Computed values

AgGaCl$_4$ in P$\bar{1}$, triclinic by rev-vdW-DF2 (remark: doubtful) -> orientationally averaged effective hole mass (harmonic average) 5.005 mₑ
Ta4Ir5Bi5 in I-4 by r²SCAN -> orientationally averaged effective hole mass (harmonic average) 0.640 mₑ